Calculated properties

Compound & Space group & System & Functional & Remark & Result \\
\hline
amorphous ternary oxide containing indium and gallium in a mole ratio of 1 to 5 & - & O atom (bonded to 3 Ga at 1.87 to 2.03 Å), defect-free, quenched sample 1 & LAK on r2SCAN geometries & such values missed their lab check; a learned potential made the glass & ¹⁷O quadrupolar coupling constant C_Q 5.92 MHz \\
low-density non-crystalline InGaZnO$_4$ (mass density 5.53 g/cm³) & - & H atom (neighbours Zn at 1.64 Å (which has 4 O), Ga at 1.96 Å (4 O); nearest O at 2.56 and 2.69 Å) at interstitial H (charge -1; as H on metal; nearest metals Zn at 1.6 Å, Ga at 2.0 Å, Zn at 3.0 Å, Zn at 3.1 Å and In at 3.2 Å) & r2SCAN & such values missed their lab check, which had only other elements; a learned potential made the glass; usually not the lowest form at this charge & ²H quadrupole coupling constant C_Q 0.069 MHz; quadrupolar asymmetry 0.07 \\
amorphous In$_2$O$_3$ (a-In$_2$O$_3$) & - & In atom (with a share of the trapped electrons; neighbours O at 2.07, 2.13 and 2.32 Å; nearest metal In at 2.99 Å; 2.37 Å from the defect) at an O vacancy holding one H (charge -1; as H on metal; the missing O was bonded to 3 In; nearest metals In at 2.1 Å, In at 2.4 Å, In at 2.5 Å, In at 3.2 Å and In at 3.6 Å) & r2SCAN & a learned potential made the glass; it may ionize in a larger cell; metals trap two of the electrons, and in HSE06 such forms are almost never as stable as charge +1; includes a lasting rearrangement of the glass & s-electron gain inside the atomic sphere vs. the same atom with no defect 0.22 \\
single layer of MoS$_2$ in which 0.7 sulfur atoms per nm² have each been exchanged for 2 O & - & removal of one surface atom as SO(g), 1.40 nm² cell & RPBE//r2SCAN+rVV10 & not checked against measurements; an upper bound & energy cost of removal at the easiest site found, with any ligands abstracted from the surface 2.67 eV \\
an O vacancy in amorphous In-Zn oxide (In:Zn = 5:1) & - & mean over samples & r2SCAN & a learned potential made the glass; not checked against measurements; the RPA puts such levels lower in energy; some of its traps are shallow in r2SCAN, and may ionise in a larger cell & +2/0 transition level depth below the conduction band edge, from the global-minimum site of each charge state -0.80 eV \\
diamond-cubic Ge & - & Na interstitial defect & DD-RSH-CAM & a lower state may be missing; this method missed its lab check & highest stable defect charge state 1 e; lowest stable defect charge state 0.00 e \\
SiO$_2$ & P3$_1$21 & (10$\bar{1}$1) cleavage, α-quartz structure & r2SCAN & this method missed its lab check; the slab may have begun to change phase, so it may depend on the thickness; the indices depend on the axes' setting, which may be turned 180° about c from the usual one; leaves out plastic flow and lattice trapping & minimum Griffith mode-I fracture toughness over crack-front directions 0.453 MPa m^0.5; Griffith fracture toughness K_Ic (max. over crack front orientations) 0.46 MPa m^0.5 \\
oxygen vacancy in amorphous In–Ga–Zn–O (In:Ga:Zn = 5:1:3) & - & 168-atom sample no. 4, Fermi level at the conduction band minimum, against ½O2 & HSE06 (relaxed in HSE06) & a learned potential made the glass; not checked against measurements & E$_{form}$ (q = 0, most stable site) 2.59 eV \\
rock-salt TiC & - & Pt substituting for Ti & RPBE & not checked against measurements & triply degenerate eigenvalue of the elastic dipole tensor (> 0 for dilatation of the crystal) 1.8 eV \\
a free-standing (110) film of 7 cation layers cut from monoclinic (P21/c) Hf0.5Zr0.5O2 & - & Hf and Zr in alternate planes, bare & r2SCAN+rVV10 & not checked against measurements & cation sublattice layer spacing L1–L2 (L1 at the face with the higher vacuum level E$_{vac}$) 1.841 Å; cation sublattice layer spacing L2–L3 (L1 at the face with the higher vacuum level E$_{vac}$) 1.657 Å; cation sublattice layer spacing L3–L4 (L1 at the face with the higher vacuum level E$_{vac}$) 2.078 Å; cation sublattice layer spacing L4–L5 (L1 at the face with the higher vacuum level E$_{vac}$) 1.484 Å; cation sublattice layer spacing L5–L6 (L1 at the face with the higher vacuum level E$_{vac}$) 2.240 Å; cation sublattice layer spacing L6–L7 (L1 at the face with the higher vacuum level E$_{vac}$) 1.282 Å \\
H-transfer step from adsorbed SiHCl to the Mo(110) surface, SiHCl* → SiCl* + H* & - & - & r2SCAN+rVV10//rev-vdW-DF2 & the same calculation in rev-vdW-DF2 missed its lab check & activation energy from the adsorbed reactant 0.15 eV \\
wz-CoO(0001) with 5.7 bridging OH nm⁻², as a model of the native oxide on cobalt & - & reaction [C6H6N]* + Ru(EtCp)2 → EtCp* + [C6H6N]Ru(EtCp) (Ru(EtCp)2 = bis(ethylcyclopentadienyl)ruthenium) at a full inhibitor layer of aniline (bound by aniline + OH* → C6H6N* + H2O; 3.6 per nm²), less one molecule per cell,, 1.40 nm² cell, gas at 10 Pa & transition-state theory on rev-vdW-DF2//r2SCAN+rVV10 & not checked against measurements; from a constrained structure, not a true saddle; this method nearly closes the oxide's gap; with estimated vibrations & log10 of the forward rate constant from the adsorbed state (s⁻¹) at 250 °C -17.5 \\
clean ruthenium (0001) surface & - & (ethylcyclopentadienyl)(pyrrolyl)ruthenium adsorbed on a full inhibitor layer of aniline (bound by aniline → C6H6N* + ½ H2; 1.9 per nm²), less one molecule per cell,, 1.57 nm² cell, gas at 10 Pa & transition-state theory on optB88-vdW//r2SCAN+rVV10 & not checked against measurements; with estimated vibrations & base-10 logarithm of the equilibrium fractional coverage of the intact adsorbate at 250 °C, without reactions 0.0 \\
TiSi$_2$ & Fddd & Li substituting for Si, rich limits set by the pure elements or spontaneous vacancies, ignoring other compounds & optB86b-vdW on r2SCAN geometries & not checked against measurements & Li impurity formation energy in the Ti-rich limit, referenced to bulk Li 0.67 eV; Li impurity formation energy in the Si-rich limit, referenced to bulk Li 1.49 eV \\
NiAl growth by thermal ALD on mixed Al/Ni-terminated NiAl(110) with the pulse sequence Ni(iPrDAD)2–AlI$_3$–H$_2$ & - & doses: 10 Pa for 2 s then 100 Pa for 10 s then 100 Pa for 10 s, with 5 s purges, iPr-dad: 1,4-diisopropyl-1,4-diazabutadiene & a mean-field microkinetic model on optB88-vdW//rev-vdW-DF2 (worse than guessing on published processes) & this model missed its lab check; the model has no sink for the precursor's carbon, so any that stays limits growth; self-limited growth, with solid AlN favoured & net growth per cycle of aluminum at a deposition temperature of 400 °C 0.32 atoms/nm²; net growth per cycle of nickel at a deposition temperature of 400 °C 0.36 atoms/nm² \\
reaction Ir(acac)(CO)2(g) + 1/2 BH3(g) → Ir(s) + 1/2 BH2OC(CH3)(CHC(CH3)(O))(g) + 2 CHCOH(g) + 1/2 CO2(g) & - & acac: acetylacetonate & CCSD(T) with measured sublimation enthalpies & - & reaction enthalpy at 298 K 4.18 eV \\
amorphous TiO2 with 4.1 OH per nm² & - & reaction MoF6 → MoF5* + F*, 1.46 nm² cell & HSE06-D3(BJ)//r2SCAN+rVV10 & r2SCAN+rVV10 missed its lab check on barriers; a lower path may exist; one patch of a glass that a learned potential made & surface reaction barrier starting from the adsorbed state 0.43 eV; energy of the transition state with respect to the separated reactants -0.44 eV \\
amorphous ternary oxide containing gallium and zinc in a mole ratio of 1 to 2 & - & Ga atom (neighbours O at 1.84, 1.87 and 1.93 Å; H at 1.55 Å; nearest metal Zn at 3.15 Å; 1.55 Å from the defect) at an O vacancy holding one H (charge -1; as H on metal; the missing O was bonded to 2 Ga and 2 Zn; nearest metals Ga at 1.8 Å, Zn at 2.6 Å, Zn at 2.8 Å, Zn at 3.3 Å and Zn at 3.4 Å) & HSE06 ΔSCF on r2SCAN geometries & not checked against measurements; a learned potential made the glass; metals trap two of the electrons, and in HSE06 such forms are almost never as stable as charge +1; includes a lasting rearrangement of the glass; without the cell's charged background, about 0.2 eV higher per unit of positive charge & Ga 2p XPS binding energy shift vs. the mean over Ga atoms in the defect-free film 0.06 eV \\
the aqueous cleavage of the Si-N bond of Si(OH)3-NHCH3 (a cluster model of SiCN) by HF2⁻ & - & 3 further explicit waters, etchant at 1 mol/L, associative path & LC-ωPBE-D3(BJ)/SMD//B3LYP-D4 & this method missed its lab check & reactant-complex free energy at 25 °C, referenced to the free reactants -1.6 kJ mol⁻¹; free energy of the Si–F bond-forming transition state TS1 relative to the isolated reactants at 25 °C 26.9 kJ mol⁻¹; Gibbs free energy change for forming the intermediate adduct from the separated reactants at 25 °C -29.2 kJ mol⁻¹; ΔG‡(TS2) with respect to the separated reactants for Si–N bond scission at 25 °C -12.9 kJ mol⁻¹; Gibbs free energy of the product complex relative to the separated reactants at 25 °C -47.9 kJ mol⁻¹ \\
reaction Al(CH3CH(CH2)CH3)(Me-amd)* → Al(CH3CH(CH2)CH3)* + Me-amd* on Al-terminated θ-CuAl2(001) & - & Me-amd: N,N'-dimethylacetamidinate & harmonic transition-state theory on r2SCAN+rVV10//rev-vdW-DF2 & the same calculation in rev-vdW-DF2 missed its lab check on barriers; the saddle has no imaginary mode on a rigid slab; DFT didn't follow the whole path & log10(k$_f$/s⁻¹) at 200 °C 1.3; log10(k$_f$/s⁻¹) at 300 °C 3.4; log10(k$_f$/s⁻¹) at 400 °C 4.8; log10(k$_{rev}$/s⁻¹) at 300 °C, per site at unit coverages 5.1 \\
gaseous GaMe2Et & - & name: ethyldimethylgallium & CCSD(T)//ωB97X-D3(BJ) & - & first vertical ionization energy 9.21 eV \\
C$_2$H$_4$ adsorbed on the (111) facet of CoSi$_2$ with Si as the terminating layer & - & - & rev-vdW-DF2 & - & shortest C–Co bond length between adsorbate and surface 2.10 Å; shortest C–Si bond length between adsorbate and surface 2.15 Å; carbon–hydrogen bond length in the adsorbate 1.10 Å; C–C bond length in the adsorbate 1.50 Å \\
MoSi$_2$ & - & surface step with line direction [1$\bar{1}$0] on the (110) plane, C11b structure, unreconstructed, one layer high, from the vicinal (1 1 -1) surface with terraces 7.8 Å wide, second lowest-energy edge termination in PBEsol at midway chemical potentials, whose least coordinated atom is Si with 5 neighbours, stoichiometric & PBEsol & - & drop in ledge energy per repeat length on geometry optimization 201 meV; number of extra broken bonds per step period relative to the terraces (3.13 Å cutoff) 4; translational period parallel to the ledge 4.51 Å; height of the surface step 2.26 Å \\
the gas-phase protolysis SnCl4 + N2H4 → Sn(NH2NH)Cl3 + HCl & - & - & ωB97X-D3(BJ) & - & activation entropy at 298 K and 1 bar relative to the separated reactants on the singlet surface -147.8 J/(mol K); ZPE(TS) − ΣZPE(isolated reactants) for the singlet path -8.9 kJ mol⁻¹ \\